At the SevenNet-l3i5 (machine-learned potential) level, V4Rh in I4/m, No. 87 shows a min. optical phonon freq. at Γ (imag. as negative) of 91.87 cm-1.
According to HSE, SrMgPt2Al in I-4m2, No. 119 has a min. optical phonon freq. at Γ (imag. as negative) of 91.76 cm-1.
According to r²SCAN+D3(BJ), Zr3TiP2Te4 in Pm has a min. optical phonon freq. at Γ (imag. as negative) of 73.39 cm-1.
At the rVV10 level, SnSeS4 in P2/m (at 4 GPa) shows a min. optical phonon freq. at Γ (imag. as negative) of 47.83 cm-1.
At the MACE-MPA-0 (machine-learned potential) level, Ti2ZnGa in I4/mmm shows a min. optical phonon freq. at Γ (imag. as negative) of 153.9 cm-1.
According to MACE-MPA-0 (machine-learned potential), ZrTiAs in I4/mmm, No. 139 (at 5 gigapascals) has a min. optical phonon freq. at Γ (imag. as negative) of 117.4 cm-1.
According to HSE, TiRuAl2 in F-43m, No. 216 (at 4 gigapascals) has a min. optical phonon freq. at Γ (imag. as negative) of 205.9 cm-1.
At the r²SCAN level, Cd2Zn5S5Te2 in R3m shows a min. optical phonon freq. at Γ (imag. as negative) of 26.17 cm-1.
According to rVV10, Ga4Te2SeS in R3m, No. 160 has a min. optical phonon freq. at Γ (imag. as negative) of 19.99 cm-1.
According to GGA-PBEsol, CaLu2Ru in P4/mmm, No. 123 has a min. optical phonon freq. at Γ (imag. as negative) of 66.85 cm-1, an ab-plane electron-phonon resistivity at room temperature of 15.79 uOhm cm, a phonon contribution to the c-axis resistivity at room temperature of 10.26 uOhm cm, a total EPC strength λ of 0.103 and an electron mean free path λ (300 K) of 19.45 nm.
According to GGA-PBEsol, HfZrSi2O8 in I-4, No. 82 (+2.4% equibiaxial strain in (001)) has a min. optical phonon freq. at Γ (imag. as negative) of 165.1 cm-1, a κl,avg (300 K) of 10.33 W/(m K), an in-plane (⊥ c) lattice thermal conductivity at room temperature of 10.80 W/(m K), a lattice thermal conductivity parallel to c (300 K) of 9.385 W/(m K) and an average lattice thermal conductivity of the isotopically pure crystal at room temperature of 10.41 W/(m K).
At the HSE level, Pb2ZrTiO6 in Cm, No. 8 shows a min. optical phonon freq. at Γ (imag. as negative) of 32.72 cm-1.
According to GAM, MgZnGa in F-43m, No. 216 has a min. optical phonon freq. at Γ (imag. as negative) of 140.7 cm-1.
At the HSE level, ScSi2 in Cmcm, No. 63 shows a min. optical phonon freq. at Γ (imag. as negative) of 162.8 cm-1.
At the HSEsol level, Mo2Ru in I4/mmm, No. 139 shows a min. optical phonon freq. at Γ (imag. as negative) of -45.95 cm-1.
At the GGA-PBEsol level, MgCdZn2Te4 in Amm2, No. 38 shows a min. optical phonon freq. at Γ (imag. as negative) of 34.06 cm-1.
At the PET-OMat-S (machine-learned potential) level, AlNiF6 in R-3, No. 148 (in the CrNiF6 lattice) shows a min. optical phonon freq. at Γ (imag. as negative) of 104.5 cm-1.
According to PET-OMat-S (machine-learned potential), Zr2FeZn in P4/mmm has a min. optical phonon freq. at Γ (imag. as negative) of 100.8 cm-1.
According to LDA, MgCd2HgTe4 in P-42m (at 2 GPa) has a min. optical phonon freq. at Γ (imag. as negative) of 15.10 cm-1.
According to PET-OMat-S+D3(BJ) (machine-learned potential), C2H3AgClN in P21/m has a min. optical phonon freq. at Γ (imag. as negative) of 30.24 cm-1.
According to HSE, Hf5Ta in P-62m, No. 189 has a min. optical phonon freq. at Γ (imag. as negative) of 84.18 cm-1.
At the HSE level, Cu2In in Cmcm, No. 63 (at 2 gigapascals) shows a min. optical phonon freq. at Γ (imag. as negative) of 85.96 cm-1.
At the optPBE-vdW level, GaCl in C2/m, No. 12 (+2.4% [100]/[010] shear strain) shows a min. optical phonon freq. at Γ (imag. as negative) of 50.74 cm-1.
At the GGA-PBEsol level, Ag4O3 in I4_1/amd, No. 141 shows a min. optical phonon freq. at Γ (imag. as negative) of 32.29 cm-1.
According to GGA-PBEsol, Ta2Co3Cu in R-3m, No. 166 has a min. optical phonon freq. at Γ (imag. as negative) of -83.51 cm-1.
At the r²SCAN level, TiWCoCu in Pmmm (+2% uniaxial strain along [001], other dimensions held) shows a min. optical phonon freq. at Γ (imag. as negative) of 133.8 cm-1.
At the GGA-PBEsol level, RbCu3OSe in P3m1, No. 156 shows a min. optical phonon freq. at Γ (imag. as negative) of 59.13 cm-1.
At the SevenNet-0+D3(BJ) (machine-learned potential) level, CsNO2 in C2, No. 5 shows a min. optical phonon freq. at Γ (imag. as negative) of 85.49 cm-1.
According to r²SCAN, Ti2VSi2 in P4/mbm, No. 127 (+1% uniaxial strain parallel to [110]) has a min. optical phonon freq. at Γ (imag. as negative) of 147.7 cm-1.
According to r²SCAN, Ca4Po3S in Pm-3m, No. 221 has a min. optical phonon freq. at Γ (imag. as negative) of -85.35 cm-1, an orientationally averaged electronic relative permittivity εr,∞ of 6.223, an orientationally averaged refractive index in the long-wavelength limit of 2.495 and a signed birefringence (nε − nω) of 0.000.
According to r²SCAN, WC-type TaC (+3.38% [11-20]/[1-100] shear strain) has a min. optical phonon freq. at Γ (imag. as negative) of 485.6 cm-1.
At the rev-vdW-DF2 level, zinc-blende GaSb in F-43m (+1.2% shear strain between [001] and [110]) shows a min. optical phonon freq. at Γ (imag. as negative) of 212.0 cm-1.